DFT results

Al2Sn(BO3)2F2 [#141] / r2SCAN shifted to the HSE06 gap / long-wavelength refractive index 1.60 / optical dielectric constant 2.55 / real refractive index (589 nm) 1.62 / Δn(λ → ∞) 0.009 / birefringence at a wavelength of 589 nm 0.011 / Abbe number Vd 38
NaV2SbO8 [#12] / r2SCAN shifted to the HSE06 gap / long-wavelength refractive index 1.91 / optical dielectric constant 3.63 / real refractive index (589 nm) 1.95 / Δn(λ → ∞) 0.120 / birefringence at a wavelength of 589 nm 0.127 / Abbe number Vd 27
Ag2Cd3Cl8 [#12] / r2SCAN+rVV10 shifted to the HSE06 gap / long-wavelength refractive index 1.88 / optical dielectric constant 3.54 / real refractive index (589 nm) 1.92 / Δn(λ → ∞) 0.037 / birefringence at a wavelength of 589 nm 0.039 / Abbe number Vd 32
Cs3KCd2Cl8 [P-3m1] / r2SCAN+rVV10 shifted to the HSE06 gap / long-wavelength refractive index 1.62 / optical dielectric constant 2.63 / real refractive index (589 nm) 1.64 / Δn(λ → ∞) 0.046 / birefringence at a wavelength of 589 nm 0.050 / Abbe number Vd 43
Na2Tl3PuO6 [#12] / r2SCAN shifted to the HSE06 gap / long-wavelength refractive index 2.49 / optical dielectric constant 6.19 / real refractive index (589 nm) 2.76 / Δn(λ → ∞) 0.031 / birefringence at a wavelength of 589 nm 0.081 / direct absorption edge (α = 1 μm⁻¹) 2.45 eV
Cs2PaNp2S6 [#12] / r2SCAN+rVV10 shifted to the HSE06 gap / long-wavelength refractive index 2.25 / optical dielectric constant 5.06 / real refractive index (589 nm) 2.48 / Δn(λ → ∞) 0.347 / birefringence at a wavelength of 589 nm 0.746 / direct absorption edge (α = 1 μm⁻¹) 1.95 eV
Bi7Ta3O18 [#1] / r2SCAN shifted to the HSE06 gap / long-wavelength refractive index 2.32 / optical dielectric constant 5.39 / real refractive index (589 nm) 2.41 / Δn(λ → ∞) 0.056 / birefringence at a wavelength of 589 nm 0.060 / Abbe number Vd 21
RuBrCl5 [#15] / r2SCAN+rVV10 shifted to the HSE06 gap / long-wavelength refractive index 2.45 / optical dielectric constant 5.98 / real refractive index (589 nm) 3.14 / Δn(λ → ∞) 0.460 / birefringence at a wavelength of 589 nm 1.122 / direct absorption edge (α = 1 μm⁻¹) 1.93 eV
K3Bi2InS6 [#12] / r2SCAN shifted to the HSE06 gap + spin-orbit coupling / long-wavelength refractive index 2.68 / optical dielectric constant 7.20 / real refractive index (589 nm) 3.11 / Δn(λ → ∞) 0.272 / birefringence at a wavelength of 589 nm 0.465 / direct absorption edge (α = 1 μm⁻¹) 2.32 eV
Rb3Ca2CuCl9 [#12] / r2SCAN+rVV10 shifted to the HSE06 gap / long-wavelength refractive index 1.66 / optical dielectric constant 2.76 / real refractive index (589 nm) 1.69 / Δn(λ → ∞) 0.029 / birefringence at a wavelength of 589 nm 0.035 / direct absorption edge (α = 1 μm⁻¹) 3.62 eV
Ac(OH)2I [#11] / r2SCAN+rVV10 shifted to the HSE06 gap / long-wavelength refractive index 1.98 / optical dielectric constant 3.90 / real refractive index (589 nm) 2.02 / Δn(λ → ∞) 0.045 / birefringence at a wavelength of 589 nm 0.045 / Abbe number Vd 32
CaRuO4F [#12] / r2SCAN shifted to the HSE06 gap / long-wavelength refractive index 1.95 / optical dielectric constant 3.82 / real refractive index (589 nm) 2.07 / Δn(λ → ∞) 0.129 / birefringence at a wavelength of 589 nm 0.248 / direct absorption edge (α = 1 μm⁻¹) 1.65 eV
PbPu2Cl8 [C2/m] / r2SCAN+rVV10 shifted to the HSE06 gap / long-wavelength refractive index 1.79 / optical dielectric constant 3.22 / real refractive index (589 nm) 1.83 / Δn(λ → ∞) 0.085 / birefringence at a wavelength of 589 nm 0.094 / Abbe number Vd 37
C12H12ClNO5 [P21] / r2SCAN+rVV10 shifted to the HSE06 gap / long-wavelength refractive index 1.70 / optical dielectric constant 2.89 / real refractive index (589 nm) 1.73 / Δn(λ → ∞) 0.115 / birefringence at a wavelength of 589 nm 0.130 / Abbe number Vd 31
ordered W0.75Mo0.25S2 [#187] / r2SCAN+rVV10 shifted to the HSE06 gap / long-wavelength refractive index 3.35 / optical dielectric constant 11.2 / real refractive index (589 nm) 4.03 / Δn(λ → ∞) 0.733 / birefringence at a wavelength of 589 nm 1.419 / direct absorption edge (α = 1 μm⁻¹) 2.14 eV
Ca3Al3NbSi2O14 [P321] / r2SCAN shifted to the HSE06 gap / long-wavelength refractive index 1.76 / optical dielectric constant 3.09 / real refractive index (589 nm) 1.78 / Δn(λ → ∞) 0.032 / birefringence at a wavelength of 589 nm 0.036 / Abbe number Vd 47